Computed values

2H polytype of WSe2 (P63/mmc) with sulfur replacing 6.25% of the selenium (2.0×10²¹ dopant atoms per cm³), layered bulk, neutral dopants in a periodic supercell, undoped r2SCAN+rVV10 lattice parameters, without SOC / HSE06 on r2SCAN+rVV10 geometries (remark: not checked against measurements) / dopant scattering potential for electrons (rms matrix element times cell volume, between states 1.10 Å⁻¹ apart and 0.03 eV from the band edge) 3 eV Å³
[Ge(H3SiO4)2(OH)3(H2O)]⁻ in aqueous solution, octahedral, singlet, ligand bound by 2 O, protonated at O ×6; ligand, in any protonation state: silicate / ωB97M-V/SMD//B3LYP-D4 with 12 explicit outer waters / total intrinsic atomic orbital charge on the outer waters 0.00 e
bare Ir(111), band of the antisymmetric Mo-O stretch of O bonded to Ir and Mo (one mode per cell) at the reacting site before the step MoO2Cl* → MoO2* + Cl* (earlier: MoO2Cl2 dissociates at its bond to Cl), 1.0 nm² cell / r2SCAN+rVV10 / mean length of the stretching bonds 1.770 Å / Cartesian force constant between the bond's two atoms (along the bond) 30.4 eV/Å²
pristine tungsten (110) substrate, surface W atom (bonded to 10 W, and to F and C of the adsorbate; 0.1 Å above the adsorbate-free surface's top heavy atom) beside reacted CF2 (split into CF (on W) and F (on W)), 0.88 nm⁻² coverage / RPBE ΔSCF on r2SCAN+rVV10 geometries (remark: its lab check passed, but had no case like this; other products may be lower) / core-level W 4f7/2 binding energy (from the Fermi level, calibrated to one measured line) 31.49 eV / core-level W 4f7/2 binding-energy shift (relative to the substrate's own line) 0.10 eV
the aqueous equilibrium [Ce(C4H4O6)(H2O)6]⁺ ⇌ [Ce(C4H4O6)(OH)(H2O)5] + H⁺, ligand, in any protonation state: L-tartrate / PBE0-D3(BJ)/SMD//B3LYP-D4 with no outer waters and a literature proton hydration energy (remark: the same calculation in ωB97M-V/SMD missed its lab check; the method's mean absolute error on like measurements is 4.1 log units) / pKa at 25 °C 10.7
wurtzite AlN, Li replacing Al, spin state with total moment 3 μB for defect charge +1 and 2 μB for defect charge 0, metastable form of the defect at charge 0 / HSE06 (remark: the spin is unsure; such values missed their lab check) / emission width at 0 K (electron capture at charge +1) 0.41 eV
ZnF2(110), ligand transfer F* + SiHCl(CH3)2 → H* + SiFCl(CH3)2, which hands H to a top Zn atom (originally bonded to 5 F), 1.65 nm² cell / r2SCAN+rVV10 / zero-point correction to the activation barrier (from the adsorbed state) -0.01 eV / zero-point correction to the transition-state energy (relative to the separated reactants) 0.02 eV / zero-point correction to the adsorption energy before reaction 0.03 eV / zero-point correction to the reaction energy (from the separated reactants to the separated products) -0.04 eV
Pca2_1 Hf0.5Zr0.5O2 (101) slab in vacuum (8 cation layers), polar axis along c, alternating Hf/Zr layers, 1 extra O per 37 Å² on each face, bound as peroxide / r2SCAN+rVV10 (remark: not checked against measurements) / energy of the crystal that it was cut from relative to the bulk monoclinic (P21/c) phase 38.7 meV per cation
hydroxylated α-cristobalite SiO2(101) (single silanols, 4.9 OH/nm²), loss peak (mostly the bend of OH bonded to Hf and Si) in the infrared difference spectrum (after less before, reacting groups only, field normal to the surface, 20 cm-1 line width) of the step O-HfBr3* + NH3 → O-HfBr2(NH2)* + HBr (earlier: HfBr4 binds at O-H and loses Br as HBr), in-plane cell area of 1.6 nm² / r2SCAN+rVV10 (remark: not checked against measurements; the product may have lower forms) / infrared intensity lost (per cell, as that of one line of the same height) 89 km/mol
the reaction Al(acac)I* → Al(acac)* + I* on Al-terminated NiAl(100), acac: acetylacetonate / harmonic transition-state theory on optB88-vdW//rev-vdW-DF2 (remark: the same calculation in rev-vdW-DF2 missed its lab check on barriers; close to its periodic image, so may depend on the cell's size) / log10 of the forward rate constant in s⁻¹ (200 °C) 7.4 / log10 of the forward rate constant in s⁻¹ (300 °C) 8.4 / log10 of the forward rate constant in s⁻¹ (400 °C) 9.1 / log10 of the backward rate constant in s⁻¹ (300 °C, per site at unit coverages) 10.6
BN, B PKA, h-BN structure, bonded to 3 N, 192-atom cell, 0 K, r2SCAN+rVV10 lattice parameters, PKA direction [-1 0.31 0.69 0.57] in four-index notation, 47° off-bond, 0.8 Å impact parameter on the N atom 4.0 Å ahead, individual trajectory, recoil energy 42.8 eV / r2SCAN molecular dynamics / distance of the struck atom from its site (at 257.78 fs) 2.73 Å
V_S–Cl complex near the a-HfO2/1L-WS2 interface, 1.5 Å from interface 1, on the WS2 monolayer side / HSE06+D3(BJ) (remark: one site in one model; a metastable level; includes a wider rearrangement of the stack; this method missed its lab check) / transition level above valence band of monolayer WS2 (+1/0) 1.65 eV
reaction Rh(C2H4)2* → Rh(C2H4)* + C2H4* on the Al/Rh termination of RhAl(110) precovered by Al(CH3) at 4.0 per nm², in-plane cell area 1.01 nm² / RPBE//rev-vdW-DF2 (remark: this method puts whole depositions too far uphill; an adsorbed state may be short-lived; the layer rearranges into a lower form than its reference) / reaction energy (each species adsorbed separately) -1.02 eV
pristine copper (111) substrate, surface Cu atom (bonded to 9 Cu, and to N of the adsorbate; 0.3 Å above the adsorbate-free surface's top heavy atom; one of 2 alike) beside intact adsorbed Zr(NMe2)4, 0.67 nm⁻² coverage / r2SCAN on r2SCAN+rVV10 geometries / Bader charge of Cu (ground state) 0.09 e / Bader charge of Cu (with the core hole, counting its charge) 0.59 e
missing oxygen atom in amorphous In-Zn oxide with an In-to-Zn atomic ratio of 1:2, sample #1, 156 atoms / HSE06 + transition-state theory with r2SCAN prefactors (remark: a learned potential made the glass; not checked against measurements) / log10 of the defect's diffusivity in cm²/s (charge +2, at 100 °C) -18.9 / log10 of the defect's diffusivity in cm²/s (charge +2, at 200 °C) -15.2 / log10 of the defect's diffusivity in cm²/s (charge +2, at 300 °C) -12.8
InGaZnO4 (P2/m), Al on Ga's site next to Li on Zn's site, with its cations ordered, net spin 1 μB at charge 0 and 0 μB at charge -1 / DD-r2SCAN + one-dimensional multiphonon theory with HSE06 coupling (remark: the pair isn't bound at some charges; from an extrapolated curve; near or past the s-wave limit, so it only shows fast capture; such values missed their lab check badly, and real capture can be far faster) / direct multiphonon capture cross-section at 300 K (hole capture at charge -1) 4.3e-13 cm²
SiO2 on the polar faces of 4H-SiC, C atom (bonded to 1 H at 1.09 Å and 3 Si at 1.85 to 1.86 Å; bonded to the added H; 3.9 Å into the 4H-SiC from the interface at the Si face (0001) of 4H-SiC) at a Si vacancy with added 2 H (charge -2; 3.4 Å into the 4H-SiC from the interface at the Si face (0001) of 4H-SiC) in a stack / r2SCAN ΔSCF on HSE06 geometries (remark: atoms' shifts narrowly missed their lab check; one small model of the interface) / core-level C 1s binding-energy shift (relative to the same atom without the defect) -0.96 eV
Janus MoSSe homobilayer with atomic sequence Se-Mo-S-S-Mo-Se and stacking sequence AbA BcB from bottom to top, out-of-plane pressure of 1 GPa, stacking labeled bottom to top, anions in uppercase / rev-vdW-DF2 (remark: not checked against measurements) / valence band maximum relative to the vacuum above -4.793 eV / conduction band minimum relative to the vacuum above -3.979 eV
(110)-oriented germanium in which every top surface atom carries one H atom, etch step (*Ge)(*GeH)2Ge(OH) + H2O(g) + H2O(g) → (*Ge)(*GeH)Ge(OH)2 + *GeH2 + H2O(g) (H2O breaking the Ge-Ge chain bond, with a second H2O as the proton's relay), simulation cell of 1.36 nm² / transition-state theory on HSE06-D3(BJ)//r2SCAN+rVV10 with a ωB97M-V cluster correction (remark: r2SCAN+rVV10 missed its lab check on barriers; a lower path may exist) / log10 of the rate constant of crossing the barrier in s⁻¹ (from the adsorbed state, 25 °C) -29.3 / log10 of the rate constant of crossing the barrier in s⁻¹ (from the adsorbed state, 250 °C) -11.9 / log10 of the rate constant of crossing the barrier in s⁻¹ (from the adsorbed state, 600 °C) -2.7
interstitial O near the interface of amorphous La2O3 on amorphous SiO2, 2.7 Å into the amorphous La2O3 from interface 1, bonded to 2 La + 1 O at charge 0, bonded to 3 La + 1 Si at charge -2, Fermi level at the VBM of amorphous La2O3, against O2 molecules / HISS (remark: one site in one model; not checked against measurements) / formation energy (charge 0) -0.06 eV / formation energy (charge -1) 2.24 eV
adsorbed CH3CH2O on Pt(111) / RPBE//rev-vdW-DF2 (remark: the same calculation in rev-vdW-DF2 missed its lab check) / formation energy (against CH4(g), H2O(g) and H2(g)) 3.15 eV
bare β-Si3N4(0001), C atom (in C6H17N2Si; bonded to 3 H and N; C-N 1.50 Å; one of 3 alike) of reacted SiMe2(NMe2)2 (split into C6H17N2Si (on N and Si) and H (on N)), coverage 0.67 per nm² / r2SCAN on r2SCAN+rVV10 geometries (remark: the surface is metastable, as it has a lower form; other products may be lower) / Bader charge of C (ground state) 0.31 e / Bader charge of C (with the core hole, counting its charge) -0.80 e / adsorbate's gain of Bader electrons with the core hole (which overstates the charge transfer) 0.17 / range of the initial-state C 1s shifts over the like atoms (highest less lowest) 0.57 eV
the reaction RuF* + H* → Ru* + HF* on Al/Ru-terminated RuAl(110) / RPBE//rev-vdW-DF2 (remark: this method puts whole depositions too far uphill) / reaction energy (each species adsorbed separately) 1.45 eV
isolated ZnO(0001) slab of 7 cation planes built from the P6_3mc wurtzite phase, 2×2 cell (36 Å²), OH⁻ on the +P face and H⁺ on the −P face, 2 each, 1 Ca-for-Zn substitution(s) in the outermost cation layer at the +P surface / LDA on r2SCAN+rVV10 geometries (remark: not checked against measurements) / solution energy (taking up rock-salt CaO and giving off wurtzite ZnO) -0.551 eV per Ca